Simulation summary

| compound | space group | method | remark | energy of mixing from YCl and LaCl in the R-3m structure [meV/atom] |
|---|---|---|---|---|
| La5YCl6 (lanthanum yttrium chloride) | Cm | LDA | doubtful: it includes the strain energy of another functional's geometry | -16.09 |